Simulation summary

At the BEEF-vdW on rev-vdW-DF2 geometries level, an ordered monolayer of the silanetriol C12H25F3O3Si (O-H* + R-Si(OH)3 → O-Si(OH)2R* + H2O, R = 12,12,12-trifluorododecyl) on OH-saturated 4H-SiC(0001), each outermost Si carrying one OH (4.07 molecules per nm², 1 per cell) (remark: this kind of calculation missed its lab check; on the hexagonally stacked one of this polytype's two terraces; such changes were mostly too negative; the silanes aren't cross-linked; the uncoated slab has two close forms, which differ in work function) shows a ΔWF upon coating (vacuum-level offset, band bending not included) of 2.44 eV.
At the BEEF-vdW on rev-vdW-DF2 geometries level, an ordered monolayer of the carboxylic acid C13H23F3O2 (R-COOH → RCOO* + H*, R = 12,12,12-trifluorododecyl, H* on a surface anion) on adsorbate-free wurtzite-structure ZnO(10-10) (2.98 molecules per nm², 1 per cell) (remark: this kind of calculation missed its lab check; such changes were mostly too negative) shows a ΔWF upon coating (vacuum-level offset, band bending not included) of -0.06 eV.
According to rev-vdW-DF2, an ordered monolayer of the carboxylic acid C11H5F17O2 (R-COOH → RCOO* + ½ H2, R = 1H,1H,2H,2H-perfluorodecyl) on bare CoSi2(111), ending in a Si-Co-Si trilayer (2.34 molecules per nm², 2 per cell) (remark: this kind of calculation missed its lab check; such changes were mostly too negative) has a coating-induced work function change of -1.08 eV.
According to optB88-vdW on rev-vdW-DF2 geometries, an ordered monolayer of the carboxylic acid C12H24O2 (R-COOH → RCOO* + ½ H2, R = undecyl) on unmodified RuAl (110) surface (5.32 molecules per nm², 2 per cell) (remark: this kind of calculation missed its lab check; r2SCAN+rVV10's magnetism here may be an artefact; such changes were mostly too negative; noisy by about 0.05 eV) has a coating-induced work function change of -1.49 eV.
According to rev-vdW-DF2, an ordered monolayer of the thiol C6HF5S (R-SH → RS* + H*, R = pentafluorophenyl, H* on a surface anion) on unmodified AlN (10-10) surface (3.24 molecules per nm², 2 per cell) (remark: this kind of calculation missed its lab check; such changes were mostly too negative) has a ΔWF upon coating (vacuum-level offset, band bending not included) of 0.59 eV.
At the BEEF-vdW on rev-vdW-DF2 geometries level, an ordered monolayer of the carboxylic acid C7H5F9O2 (R-COOH → RCOO* + ½ H2, R = 1H,1H,2H,2H-perfluorohexyl) on bare Rh(111) (2.3 molecules per nm², 1 per cell) (remark: this kind of calculation missed its lab check; such changes were mostly too negative) shows a coating-induced work function change of -0.58 eV.
At the BEEF-vdW on rev-vdW-DF2 geometries level, an ordered monolayer of the thiol C12H23F3S (R-SH → RS* + ½ H2, R = 12,12,12-trifluorododecyl) on unmodified TiN (100) surface (3.74 molecules per nm², 1 per cell) (remark: this kind of calculation missed its lab check; such changes were mostly too negative) shows a coating-induced work function change of 2.36 eV.
According to BEEF-vdW on rev-vdW-DF2 geometries, an ordered monolayer of the carboxylic acid C12H24O3 (R-COOH → RCOO* + ½ H2, R = 11-hydroxyundecyl) on pristine Pt(111) (3.75 molecules per nm², 1 per cell) (remark: this kind of calculation missed its lab check; such changes were mostly too negative) has a coating-induced work function change of -1.51 eV.
At the r2SCAN+rVV10 on rev-vdW-DF2 geometries level, an ordered monolayer of the thiol C10H5F17S (R-SH → RS* + ½ H2, R = 1H,1H,2H,2H-perfluorodecyl) on pristine Ni(111) (3.21 molecules per nm², 1 per cell) (remark: this kind of calculation missed its lab check; such changes were mostly too negative) shows a coating-induced work function change of 0.06 eV.
At the BEEF-vdW on rev-vdW-DF2 geometries level, an ordered monolayer of the thiol C6H6S (R-SH → RS* + ½ H2, R = phenyl) on bare β-Mo2N(001) (3.69 molecules per nm², 2 per cell) (remark: this kind of calculation missed its lab check; r2SCAN+rVV10's magnetism here may be an artefact; such changes were mostly too negative; a ring has leant over, and binds through its carbons) shows a coating-induced work function change of -0.72 eV.
At the r2SCAN+rVV10 on rev-vdW-DF2 geometries level, an ordered monolayer of the phosphonic acid C12H27O3P (R-PO(OH)2 → RPO3H* + H*, R = dodecyl, H* on a surface anion) on bare GaN(10-10) (3.04 molecules per nm², 1 per cell) (remark: this kind of calculation missed its lab check; such changes were mostly too negative; protons moved, so the layer isn't quite the equation's product) shows a ΔWF upon coating (vacuum-level offset, band bending not included) of 0.60 eV.
According to BEEF-vdW on rev-vdW-DF2 geometries, an ordered monolayer of the phosphonic acid C11H23O3P (R-PO(OH)2 → RPO3H* + H*, R = undec-10-enyl, H* on a surface anion) on bare (101) surface of anatase TiO2 (5.17 molecules per nm², 2 per cell) (remark: this kind of calculation missed its lab check; such changes were mostly too negative; protons moved, so the layer isn't quite the equation's product) has a ΔWF upon coating (vacuum-level offset, band bending not included) of -1.12 eV.